Computed values

Crystal, Space group, Case, Functional, Result
Ga6BSi2, No. 189, -, PET-OMat-S (machine-learned potential), atomic volume 16.5 A^3/atom
CdAl2O4, I-4, at 4 GPa, PBE0@PBE, calculated Eg 5.27 eV
SnGeSe2, No. 31, -, rev-vdW-DF2, longest Se–X distance (X = first-shell neighbor) 2.807 Å
MgZnO2, I-42d, -1% biaxial strain in the (100) plane, rigid-ion Morse (force field), "energy difference ΔE with respect to the unstrained lattice 0.549 meV/atom; average in-plane normal stress (+ tensile, − compressive) -0.763 GPa"